Calculations on NiCu3 in I4/mmm with r²SCAN yield a density of states at the Fermi level of 0.34 per eV per atom.

With r²SCAN, we obtain for BaAg₂Zn₃ in C2/m, no. 12 a density of states at the Fermi level of 0.39 per eV per atom.